Calculated properties

Li3NiCoO5 in P-1, element: Li
functional: r2SCAN+U
theoretical E_g of the Li-free host: 0.55 eV

LiNiVF7 in C2, no. 5, element: Li
functional: r2SCAN+U
theoretical E_g of the Li-free host: 1.33 eV

Li3Co2(PO4)(P2O7) in P1, element: Li
functional: r²SCAN
theoretical E_g of the Li-free host: 0.58 eV